N interstitial solute at the 70° (10 $\bar{6}$ $\bar{4}$ 1)/(8 $\bar{6}$ $\bar{2}$ $\bar{9}$) asymmetric GB in hcp-Ru, stability rank 2 (of 130 sites, from the most stable down) by ML interatomic potential, 0.99 solute atoms per nm² of area by r²SCAN (remark: not checked against measurements) => segregation energy, E$_{seg}$ = E(segregated) − E(most stable site in bulk Ru) -1.92 eV